Al3Pt2 (P-3m1, no. 164), at 20 gigapascals | GGA-PBEsol | bulk resistivity at room temperature 4.8 μΩ cm